amorphous In-Zn-O with In:Zn = 1:2, O atom (neighbours Zn at 1.89 Å (which has 4 O), Zn at 1.93 Å (3 O), Zn at 2.00 Å (4 O), Zn at 2.24 Å (4 O); 2.97 Å from the defect) at an O vacancy holding one H (charge +1; as H on metal; the missing O was bonded to 4 Zn; nearest metals Zn at 1.9 Å, Zn at 1.9 Å, Zn at 2.4 Å, Zn at 3.1 Å and Zn at 3.2 Å) / LAK on r2SCAN geometries (remark: such values missed their lab check; a learned potential made the glass; the sign means little, as η is near 1) / ¹⁷O NMR quadrupolar coupling parameter C_Q: -3.43 MHz / quadrupolar asymmetry parameter ηQ: 0.99
amorphous In-Ga-Zn oxide (In:Ga:Zn = 1:2:1), O atom (bonded to 1 In and 2 Zn; to 1 In, 1 Ga and 2 Zn without the defect; 2.49 Å from the defect) at an O vacancy with two H 2.2 and 4.7 Å away (charge +2; as one H on metal and a hydroxyl; the missing O was bonded to 2 In, 1 Ga and 1 Zn; the metals nearest to the vacant site are Zn at 2.0 Å, Ga at 2.1 Å, In at 2.5 Å, In at 2.9 Å and Ga at 3.2 Å) / r²SCAN (remark: such values missed their lab check; a learned potential made the glass) / ¹⁷O NMR quadrupolar coupling parameter C_Q: 4.96 MHz / quadrupolar asymmetry parameter ηQ: 0.66
amorphous In-Ga-O with In:Ga = 1:2, O atom (bonded to 1 In and 2 Ga; 2.89 Å from the defect) at interstitial H (charge -1; as a hydroxyl; nearest metals Ga at 2.5 Å, In at 2.6 Å, Ga at 2.8 Å, In at 2.9 Å and Ga at 2.9 Å) / HSE06 on r2SCAN geometries (remark: such values missed their lab check; a learned potential made the glass; metals trap two of the electrons, and in HSE06 such forms are almost never as stable as charge +1; includes a lasting rearrangement of the glass) / ¹⁷O NMR quadrupolar coupling parameter C_Q: 5.49 MHz
a-InGaZnO (In:Ga:Zn = 2:3:1), O atom (bonded to 2 In and 2 Zn; 3.08 Å from the defect) at an O vacancy with one H 2.5 Å away (charge -1; as H on metal; the missing O was bonded to 2 Ga and 1 Zn; the metals nearest to the vacant site are Ga at 1.4 Å, Zn at 1.6 Å, Ga at 2.9 Å, Ga at 3.4 Å and Zn at 3.4 Å) / LAK on r2SCAN geometries (remark: such values missed their lab check; a learned potential made the glass; metals trap two of the electrons, and in HSE06 such forms are almost never as stable as charge +1; the sign means little, as η is near 1) / ¹⁷O NMR quadrupolar coupling parameter C_Q: -1.42 MHz
amorphous Ga-Zn-O with Ga:Zn = 1:5, O atom (bonded to 1 Ga and 3 Zn; 2.81 Å from the defect) at an O vacancy with one H 2.4 Å away (charge -1; as H on metal; the missing O was bonded to 4 Zn; the metals nearest to the vacant site are Zn at 1.6 Å, Zn at 1.6 Å, Zn at 1.8 Å, Zn at 2.3 Å and Zn at 3.2 Å) / LAK on r2SCAN geometries (remark: such values missed their lab check; a learned potential made the glass; the structure isn't a minimum in HSE06; it may ionize in a larger cell; metals trap two of the electrons, and in HSE06 such forms are almost never as stable as charge +1; the sign means little, as η is near 1) / ¹⁷O NMR quadrupolar coupling parameter C_Q: -3.00 MHz
amorphous In-Ga-Zn oxide (In:Ga:Zn = 2:1:2), O atom (bonded to 2 In and 1 Zn at 1.95 to 2.07 Å), defect-free, quenched sample 7 / LAK on r2SCAN geometries (remark: such values missed their lab check; a learned potential made the glass; the sign means little, as η is near 1) / ¹⁷O NMR quadrupolar coupling parameter C_Q: 4.68 MHz
amorphous In-Ga oxide (In:Ga = 2:1), O atom (bonded to 2 In and 2 Ga at 1.88 to 2.45 Å), defect-free, quenched sample 7 / LAK on r2SCAN geometries (remark: such values missed their lab check; a learned potential made the glass) / ¹⁷O NMR quadrupolar coupling parameter C_Q: -2.01 MHz
amorphous In-Ga oxide (In:Ga = 3:1), O atom (bonded to 3 In; 3.43 Å from the defect) at interstitial H (charge +1; as a hydroxyl; nearest metals In at 2.7 Å, In at 2.7 Å, In at 2.8 Å, In at 2.9 Å and In at 3.0 Å) / HSE06 on r2SCAN geometries (remark: such values missed their lab check; a learned potential made the glass; includes a lasting rearrangement of the glass) / ¹⁷O NMR quadrupolar coupling parameter C_Q: 6.16 MHz